DFT results

YCuAl in P31m, no. 157 by DFT (PBEsol) → near-Fermi-level density of states (DOS, window half-width ≈ 0.4 eV) 0.588 states/eV per atom
Ti3C2Si MAX phase, substitutional Be impurity at the Si site (Be_{Si}), 1 of 8 replaced by HSE06 hybrid DFT → near-Fermi-level density of states (DOS, window half-width ≈ 0.4 eV) 0.233 states/eV per atom